DFT results

| formula | space group | method | remark | result |
|---|---|---|---|---|
| Sn$_2$AgYSe$_4$ | P2/m | r2SCAN + SOC | The undoped crystal's own electrons and holes change the coefficient by 10 μV/K or more up to 10¹⁸ per cm³ at 600 K and up to 10¹⁹ at 900 K, and the second set's often at heavier doping and lower temperature too. Those values hang on the gap, and on giving electrons and holes the same relaxation time. r2SCAN usually makes a gap too narrow. HSE06 gives these bands a gap of 0.90 eV | electrical conductivity divided by relaxation time (undoped, third-best conducting axis, 300 K) 4.9e-06 ×10¹⁸ per Ω m s; electrical conductivity divided by relaxation time (undoped, third-best conducting axis, 600 K) 0.0086 ×10¹⁸ per Ω m s; electrical conductivity divided by relaxation time (undoped, third-best conducting axis, 900 K) 0.15 ×10¹⁸ per Ω m s |
| BiSiTe$_3$ | P$\bar{3}$1m | r2SCAN + SOC | The undoped crystal's own electrons and holes change the coefficient by 10 μV/K or more up to 10¹⁹ per cm³ at 600 K and up to 10¹⁹ at 900 K, and the second set's often at heavier doping and lower temperature too. Those values, of which some even have their sign reversed, hang on the gap, and on giving electrons and holes the same relaxation time. r2SCAN usually makes a gap too narrow. HSE06 gives these bands a gap of 0.34 eV | undoped electrical conductivity over relaxation time along the a axis at 300 K 0.0073 ×10¹⁸ per Ω m s; undoped electrical conductivity over relaxation time along the a axis at 600 K 0.25 ×10¹⁸ per Ω m s; undoped electrical conductivity over relaxation time along the a axis at 900 K 1.1 ×10¹⁸ per Ω m s; ratio of c-axis electrical conductivity to relaxation time at 300 K without doping 0.0028 ×10¹⁸ per Ω m s; ratio of c-axis electrical conductivity to relaxation time at 600 K without doping 0.093 ×10¹⁸ per Ω m s; ratio of c-axis electrical conductivity to relaxation time at 900 K without doping 0.44 ×10¹⁸ per Ω m s |
| SnCdTl$_2$Te$_4$ | I$\bar{4}$2m | r2SCAN + SOC | The undoped crystal's own electrons and holes change the coefficient by 10 μV/K or more up to 10¹⁸ per cm³ at 600 K and up to 10¹⁹ at 900 K, and the second set's often at heavier doping and lower temperature too. Those values, of which some even have their sign reversed, hang on the gap, and on giving electrons and holes the same relaxation time. r2SCAN usually makes a gap too narrow. HSE06 gives these bands a gap of 0.68 eV | undoped conductivity σ divided by scattering time τ at 300 K 0.00017 ×10¹⁸ per Ω m s; undoped conductivity σ divided by scattering time τ at 600 K 0.051 ×10¹⁸ per Ω m s; undoped conductivity σ divided by scattering time τ at 900 K 0.43 ×10¹⁸ per Ω m s |
| Pb2Bi2Se5 | P-3m1 | r2SCAN + SOC | The undoped crystal's own electrons and holes change the coefficient by 10 μV/K or more up to 10¹⁸ per cm³ at 300 K, up to 10¹⁹ at 600 K and up to 10²⁰ at 900 K, and the second set's often at heavier doping and lower temperature too. Those values hang on the gap, and on giving electrons and holes the same relaxation time. r2SCAN usually makes a gap too narrow. HSE06 gives these bands a gap of 0.30 eV | undoped conductivity σ divided by scattering time τ at 300 K 0.023 ×10¹⁸ per Ω m s; undoped conductivity σ divided by scattering time τ at 600 K 0.43 ×10¹⁸ per Ω m s; undoped conductivity σ divided by scattering time τ at 900 K 1.6 ×10¹⁸ per Ω m s |
| α-Na$_2$S$_2$ | P$\bar{6}$2m | r2SCAN + SOC | The undoped crystal's own electrons and holes change the coefficient by 10 μV/K or more up to 10¹⁸ per cm³ at 900 K, and the second set's often at heavier doping and lower temperature too. Those values hang on the gap, and on giving electrons and holes the same relaxation time. r2SCAN usually makes a gap too narrow. HSE06 gives these bands a gap of 1.89 eV | undoped conductivity σ divided by scattering time τ at 600 K 0.00014 ×10¹⁸ per Ω m s; undoped conductivity σ divided by scattering time τ at 900 K 0.013 ×10¹⁸ per Ω m s |
| Sn$_2$BaO$_3$ | C2/c | HSE06 + SOC | - | conductivity-to-relaxation-time ratio (undoped, most conductive direction, 900 K) 0.00036 ×10¹⁸ per Ω m s; undoped σ/τ along the second-best conducting axis at 900 K 0.00033 ×10¹⁸ per Ω m s; electrical conductivity divided by relaxation time (undoped, third-best conducting axis, 900 K) 0.00025 ×10¹⁸ per Ω m s |
| InGeSe | R$\bar{3}$m | HSE06 + SOC | - | undoped conductivity σ divided by scattering time τ at 600 K 0.0025 ×10¹⁸ per Ω m s; undoped conductivity σ divided by scattering time τ at 900 K 0.045 ×10¹⁸ per Ω m s |
| InBiSe$_2$ | R3m | r2SCAN + SOC | The undoped crystal's own electrons and holes change the coefficient by 10 μV/K or more up to 10¹⁸ per cm³ at 300 K, up to 10¹⁹ at 600 K and up to 10²⁰ at 900 K, and the second set's often at heavier doping and lower temperature too. Those values hang on the gap, and on giving electrons and holes the same relaxation time. r2SCAN usually makes a gap too narrow. HSE06 gives these bands a gap of 0.20 eV | undoped electrical conductivity over relaxation time along the a axis at 300 K 0.049 ×10¹⁸ per Ω m s; undoped electrical conductivity over relaxation time along the a axis at 600 K 0.91 ×10¹⁸ per Ω m s; undoped electrical conductivity over relaxation time along the a axis at 900 K 3.5 ×10¹⁸ per Ω m s; ratio of c-axis electrical conductivity to relaxation time at 300 K without doping 0.026 ×10¹⁸ per Ω m s; ratio of c-axis electrical conductivity to relaxation time at 600 K without doping 0.69 ×10¹⁸ per Ω m s; ratio of c-axis electrical conductivity to relaxation time at 900 K without doping 3.3 ×10¹⁸ per Ω m s |
| AgInP2Se6 | P-31c | HSE06 + SOC | - | undoped conductivity σ divided by scattering time τ at 900 K 0.0015 ×10¹⁸ per Ω m s |
| L12 Al$_3$Y | - | HSE06 + SOC | - | undoped conductivity σ divided by scattering time τ at 300 K 770 ×10¹⁸ per Ω m s; undoped conductivity σ divided by scattering time τ at 600 K 770 ×10¹⁸ per Ω m s; undoped conductivity σ divided by scattering time τ at 900 K 770 ×10¹⁸ per Ω m s |
| InMgAgSe$_3$ | Cm | r2SCAN + SOC | The undoped crystal's own electrons and holes change the coefficient by 10 μV/K or more up to 10¹⁸ per cm³ at 600 K and up to 10¹⁹ at 900 K, and the second set's often at heavier doping and lower temperature too. Those values hang on the gap, and on giving electrons and holes the same relaxation time. r2SCAN usually makes a gap too narrow. HSE06 gives these bands a gap of 1.21 eV | conductivity-to-relaxation-time ratio (undoped, most conductive direction, 600 K) 0.011 ×10¹⁸ per Ω m s; conductivity-to-relaxation-time ratio (undoped, most conductive direction, 900 K) 0.17 ×10¹⁸ per Ω m s; undoped σ/τ along the second-best conducting axis at 600 K 0.0064 ×10¹⁸ per Ω m s; undoped σ/τ along the second-best conducting axis at 900 K 0.099 ×10¹⁸ per Ω m s; electrical conductivity divided by relaxation time (undoped, third-best conducting axis, 600 K) 0.0054 ×10¹⁸ per Ω m s; electrical conductivity divided by relaxation time (undoped, third-best conducting axis, 900 K) 0.083 ×10¹⁸ per Ω m s |
| Ba$_2$PCl | R$\bar{3}$m | r2SCAN + SOC | The undoped crystal's own electrons and holes change the coefficient by 10 μV/K or more up to 10¹⁸ per cm³ at 900 K, and the second set's often at heavier doping and lower temperature too. Those values hang on the gap, and on giving electrons and holes the same relaxation time. r2SCAN usually makes a gap too narrow. HSE06 gives these bands a gap of 1.81 eV | undoped conductivity σ divided by scattering time τ at 900 K 0.0077 ×10¹⁸ per Ω m s |